{"formula": "TiPt4Zn3", "sg": "Pmma", "xc": "r2SCAN", "magnetization M [μB/atom]": 0.00}
{"formula": "monoclinic zinc diphosphide", "xc": "r²SCAN+rVV10", "magnetization M [μB/atom]": 0.00}
{"formula": "PrGeH", "sg": "Cmcm", "xc": "r2SCAN", "remark": "4f moments left out", "magnetization M [μB/atom]": 0.00}
{"formula": "Ti2AlSi3", "sg": "Amm2", "xc": "PBEsol", "magnetization M [μB/atom]": 0.00}
{"formula": "indium(II) oxide", "sg": "I4/mmm", "xc": "r²SCAN+rVV10", "magnetization M [μB/atom]": 0.00}
{"formula": "MgCd₂O₃", "sg": "P-3m1", "xc": "HSE06", "magnetization M [μB/atom]": 0.00}
{"formula": "SiTe", "sg": "Cmc21", "xc": "HSE06+D3", "magnetization M [μB/atom]": 0.00}
{"formula": "LiBa₄Ag₃", "sg": "Pmm2", "xc": "r²SCAN+rVV10", "magnetization M [μB/atom]": 0.00}
{"formula": "CuZr₄S₈", "sg": "F-43m", "xc": "r2SCAN", "magnetization M [μB/atom]": 0.00}
{"formula": "YScV₂O₈", "sg": "I-4m2", "xc": "r2SCAN", "magnetization M [μB/atom]": 0.00}
{"formula": "TiCo₇", "sg": "Fm-3m", "xc": "r2SCAN", "magnetization M [μB/atom]": 1.32}
{"formula": "Cs2KCrCl6", "sg": "Fm-3m", "xc": "HSE06", "remark": "the magnetic order is undecided", "magnetization M [μB/atom]": 0.00}
{"formula": "lanthanum oxide bromide", "sg": "P4/nmm", "xc": "rev-vdW-DF2", "magnetization M [μB/atom]": 0.00}
{"formula": "Tl₂ZnSnTe₄", "sg": "I-42m", "xc": "r2SCAN", "magnetization M [μB/atom]": 0.00}
{"formula": "NaTl₃Te₂", "sg": "C2/m", "xc": "r²SCAN+rVV10", "magnetization M [μB/atom]": 0.00}
{"formula": "Hf4ZrN6", "sg": "Cmcm", "xc": "r2SCAN", "magnetization M [μB/atom]": 0.00}